DFT results

Compound	Space group	Method	Remark	Enthalpy of mixing ΔH_mix from the P-62m end members BaBrI and PbBrI [meV atom⁻¹]
Ba2PbBr3I3	P-62m	PET-OMat-S+D3(BJ) (machine-learned potential)	doubtful: the cell and its end members may not have kept one structure	9.360